## Lu<sub>2</sub>GaTe (R-3m)
r2SCAN results
density: 8.834 g/cm³
mean distance to the nearest neighbour: 2.916 Å
lattice constant a: 4.018 Å
lattice constant c: 22.07 Å
mean distance from the Lu site to its 6 nearest neighbours: 2.963 Å

## CsNa<sub>2</sub>H<sub>3</sub> (Immm)
PBEsol results
theoretical smallest direct gap: 3.138 eV

## PdMn<sub>7</sub> (Fm-3m), -3% equibiaxial strain in (001)
r2SCAN results
remark: doubtful
energy relative to the unstrained cell: -1.096 meV/atom
mean in-plane stress, positive in tension: -0.825 GPa

## Cs<sub>2</sub>Y<sub>2</sub>MgZnSe<sub>6</sub> (Amm2)
PET-MAD-S 1.6 (machine-learned potential) results
volume: 31.2 Å³/atom

## NiB (Pnma)
WC results
remark: doubtful: it includes the strain energy of another functional's geometry
energy relative to the Cmcm structure: 3.38 meV/atom

## KBrI<sub>2</sub> (P6<sub>3</sub>/mmc)
evGW@r2SCAN results
theoretical band gap: 4.70 eV

## L12 Ni<sub>3</sub>Ge (Pm-3m), -3% equibiaxial strain in (111)
MS-PBEl results
mean Fermi velocity: 1.674 10⁵ m/s
energy relative to the unstrained cell: 28.01 meV/atom
mean in-plane stress, positive in tension: -15.22 GPa

## NbWV<sub>2</sub>Ge<sub>2</sub> (P4mm)
HSE06 results
theoretical band gap: 0.00 eV

## GaScInN<sub>3</sub> (Imm2)
mBEEF results
volume: 11.3 Å³/atom

## Sc4Ti2MgZnN2 (I4/mmm)
TM results
density of states within about 0.4 eV of the Fermi level: 0.650 states/eV per atom

## LaRh<sub>2</sub>Cu<sub>4</sub> (I4/mmm)
HSE06 results
theoretical band gap: 0.00 eV

## NbMoCu2Al4 (P-4m2)
HSE06 results
formation energy: -0.18 eV/atom

## YZnSn2 (P4/nmm), -1% biaxial strain in the (001) plane
r2SCAN results
lattice constant a: 4.293 Å
lattice constant c: 9.993 Å
density: 7.064 g/cm³
mean distance to the nearest neighbour: 2.930 Å
shortest distance from Sn to its first shell of neighbours: 2.779 Å
longest distance from Sn to its first shell of neighbours: 3.289 Å

## ScPdNiIn (F-43m)
MACE-MPA-0 (machine-learned potential) results
remark: without LO-TO splitting
highest zone-center phonon frequency: 190 cm-1

## Bi<sub>4</sub>S<sub>3</sub>OCl<sub>4</sub> (P3m1)
r2SCAN+rVV10 results
bulk modulus: 24 GPa

## RuPtCuAl (Pmmm)
OFR2 results
volume: 13.2 Å³/atom